Calculated properties

- monoclinic Co$_{2}$CuPtIr$_{2}$Si$_{6}$ in Pm, monoclinic: r²SCAN (remark: doubtful: the cells may differ in a second way, such as a distortion that only some of them made, so their differences needn't come from the stated change) electronic density of states near the Fermi level (within about 0.4 eV) 0.339 states/eV per atom